First-principles data

1. Ga<sub>5</sub>PAs<sub>2</sub>Sb<sub>2</sub> (11-20) surface (space group R3m), d<sub>slab</sub> = 4.1 Å: LDA EA 3.94 eV
2. Ga3AlN2P2 (space group Cm), (010) surface, 7.0 Å film: r2SCAN+D3(BJ) EA 3.61 eV
3. ordered MoS<sub>1.5</sub>Se<sub>0.5</sub> (space group C2/m), freestanding sheet, 3L: rev-vdW-DF2 (remark: doubtful) EA 4.28 eV
4. MgSiN2 (space group R3m), (11-20) surface, 9.3 Å film: PBE+D3(BJ) EA 3.18 eV
5. t-ZrO<sub>2</sub> (100) surface, d<sub>slab</sub> = 10.7 Å: PBEsol EA 2.31 eV; vs experimental value: ZrO2 (phase not stated): electron affinity 2.5 eV
6. CdTe (110) surface, d<sub>slab</sub> = 7.0 Å: HSE06@PBE EA 3.61 eV; vs experimental value: CdTe (cubic, F-43m): electron affinity 4.28 eV
7. rhombohedral GeTe (11-20) surface, d<sub>slab</sub> = 16.6 Å: HSEsol EA 4.03 eV; vs experimental value: GeTe (R3m): electron affinity 4.2 eV (2e+20 carriers per cm³, from Al-Al2O3-GeTe junction, tunnelling)
8. B1 MgSe (001) surface, d<sub>slab</sub> = 10.9 Å: PBE EA 3.50 eV